DFT results

| Formula | Space group | Method | Formation energy per atom [eV/atom] |
|---|---|---|---|
| CaIr4Be2Zn2 | I4/mmm | r2SCAN | -0.29 |
| K2PtAs2 | Pnma | r2SCAN | -0.61 |
| ScHf2O6 | P42/mnm | PBE | -3.15 |
| monoclinic BiSbO4 | - | PBE | -1.32 |
| K3Co2O5 | P1 | r2SCAN+U | -1.41 |
| Zr2N2S | P-3m1 | r2SCAN | -1.98 |
| SrAl2ThO6 | R32 | r2SCAN | -3.53 |
| Mg3Pt4Cd | P4/mmm | r2SCAN | -0.79 |
| NaBi2TaO6 | R3 | HSE06 | -1.87 |
| Ge7Te2I10 | P-3m1 | r2SCAN+rVV10 | -0.25 |
| Ni5Al2Si | I4/mmm | r2SCAN | -0.49 |
| BaVIr5P2 | P4/mmm | r2SCAN | -0.81 |